## a Si dangling bond (backed by two O and one Si) near the interface of SiO2 on Si(001) (model 2), 0.9 Å into the amorphous SiO2 from interface 1, total charge 0, reaction: Si-H + HF → Si-F + H2
HISS results
remark: one path at one site in one model; the reactants have a lower arrangement; not checked against measurements
E_rel of the initial state (ref. charge-neutral passivated site alone and free HF): 0.10 eV